Li3Ni2RuO6 (C2/m) by HSE06 -> magnetic moment per atom 0.00 μB/atom
Ba3InO (Pm-3m) by r²SCAN+rVV10 -> magnetic moment per atom 0.15 μB/atom
Lu2TiAl3 (R-3m) by r2SCAN -> magnetic moment per atom 0.00 μB/atom
Mn5Co8Ge3 (Pm-3m) by r2SCAN -> magnetic moment per atom 1.44 μB/atom
CsMgScF6 (F-43m) by r2SCAN -> magnetic moment per atom 0.00 μB/atom
Ba3In2O5I2 (I4/mmm) by PBE -> magnetic moment per atom 0.00 μB/atom
PdSeS (P212121) by r²SCAN+rVV10 -> magnetic moment per atom 0.00 μB/atom
VIOF6 (P-1) by r²SCAN+D4 -> magnetic moment per atom 0.00 μB/atom
Ca4Bi2Sb (I4/mcm) by PBE -> magnetic moment per atom 0.00 μB/atom
AgBe3S4 (R3m) by r²SCAN+rVV10 (remark: the magnetic order is undecided) -> magnetic moment per atom 0.00 μB/atom
YScAs (I4/mmm) by PBE -> magnetic moment per atom 0.18 μB/atom
KH3 (Cmcm) by PBE -> magnetic moment per atom 0.00 μB/atom
ScPd6Cu (Fm-3m) by r2SCAN -> magnetic moment per atom 0.00 μB/atom
Tl3Cu2Br5 (R32) by r²SCAN+rVV10 -> magnetic moment per atom 0.00 μB/atom
Li2RhPb (R-3m) by r2SCAN -> magnetic moment per atom 0.00 μB/atom
C3H2N2Cl12 (C2) by r²SCAN+D4 -> magnetic moment per atom 0.00 μB/atom
Ga2V3O8 (C2/m) by r²SCAN+U -> magnetic moment per atom 0.00 μB/atom
Be3ScO3(BO3) (R3) by r2SCAN -> magnetic moment per atom 0.00 μB/atom
Cr2TaO6 (Pna21) by r²SCAN+U+rVV10 -> magnetic moment per atom 0.56 μB/atom
LiTiOsSi (F-43m) by PBE -> magnetic moment per atom 0.00 μB/atom
LiScGeO4 (Imma) by PBE -> magnetic moment per atom 0.00 μB/atom
Cs2NaAlP2 (Ibam) by r2SCAN -> magnetic moment per atom 0.00 μB/atom
CoMnFeF6 (Cm) by r²SCAN+U -> magnetic moment per atom 0.67 μB/atom
VReF6 (R-3) by r²SCAN+U -> magnetic moment per atom 0.00 μB/atom
K6Ni5F24 (R-3m) by r²SCAN+U -> magnetic moment per atom 0.00 μB/atom
KB2H7 (Imm2) by PBE -> magnetic moment per atom 0.00 μB/atom
Cs2Mn3Ag14 (R-3m) by r2SCAN -> magnetic moment per atom 0.69 μB/atom
LiMgAlH6 (P-421m) by r2SCAN -> magnetic moment per atom 0.00 μB/atom
lenaite (AgFeS2) by PBE -> magnetic moment per atom 0.00 μB/atom
CsCo2S4 (I4/m) by r2SCAN -> magnetic moment per atom 0.00 μB/atom
LiTl2ScF6 (P-3m1) by r2SCAN -> magnetic moment per atom 0.00 μB/atom
Li2CaGe (Pnnm) by HSE06 -> magnetic moment per atom 0.00 μB/atom